Calculated properties

1. interstitial carbon near the interfaces of SiO₂ with the two polar faces of 4H-SiC (model 3), 4.8 Å from interface 1 on the amorphous SiO₂ side, Si face (0001) of 4H-SiC, q = +2: 1 O + 1 Si bonds, q = -2: 1 O + 2 Si bonds: TASK (remark: one site in one model; one charge is only metastable; includes a wider rearrangement of the stack; not converged with the cell's size; its depth differs with its charge; the same calculation in HSE06 missed its lab check) transition level above valence band of 4H-SiC (-1/-2) 3.72 eV